Calculated properties

Calculations on Cu2MgSiSeS3 [Cm] with r2SCAN (remark: signs depend on the cell's orientation) yield a linear electrooptic coefficient r51 (electronic only) of -0.24 pm/V and a linear electrooptic coefficient r23 (electronic only) of 0.23 pm/V.
Calculations on Cu2InBS4 [I-4] with GW (G₀W₀@r²SCAN) yield a computed energy band gap of 2.43 eV.
With r²SCAN+SOC, we obtain for Rb5InPb8 [R-3m, #166] (remark: The undoped crystal's own electrons and holes change the coefficient by 10 μV/K or more up to 10¹⁹ per cm³ at 600 K and up to 10²⁰ at 900 K, and the second set's often at heavier doping and lower temperature too. Those values hang on the gap, and on giving electrons and holes the same relaxation time. r2SCAN usually makes a gap too narrow. HSE06 gives these bands a gap of 0.50 eV) an intrinsic Seebeck coefficient at 900 K of 7 μV K⁻¹.
With r²SCAN+SOC, we obtain for free carriers (electrons) in anorpiment (arsenic(III) sulfide) a thermoelectric power (TEP) at room temperature with doping of 1e+21 per cubic centimetre of -48 μV K⁻¹.
Calculations on O vacancy in LiInMo3O8 [P3m1] (site 3d at 0.16 0.84 0.78) with HSE06 yield a (−/2−) double acceptor level above the valence band of 2.33 eV and a (−/2−) double acceptor level below the conduction band of 0.35 eV.
With HSE06+SOC, we obtain for free carriers (electrons) in B1 lutetium mononitride a thermoelectric power (TEP) at 600 K with doping of 1e+18 per cubic centimetre of -512 μV K⁻¹, a thermoelectric power (TEP) at 600 K with doping of 1e+19 per cubic centimetre of -317 μV K⁻¹ and a thermoelectric power (TEP) at 600 K with doping of 1e+20 per cubic centimetre of -139 μV K⁻¹.
With r²SCAN+rVV10 shifted to the HSE06 gap, we obtain for Y2OBr3 [C2/m, #12] a direct absorption coefficient at 589 nm of 11 per μm.
With r²SCAN+SOC, we obtain for NaCrSe2 [R-3m, #166] a mL(Cr) with spins along the c direction of 0.003 Bohr magnetons, a mL(Se) with spins along the c direction of 0.005 Bohr magnetons and an orbital magnetic moment of chromium with spins along the a axis of -0.001 Bohr magnetons.